First-principles data

We ran DFT-PBEsol on TaZrC<sub>2</sub> in P4/mmm, tetragonal and found that its formation enthalpy is -0.82 eV atom⁻¹.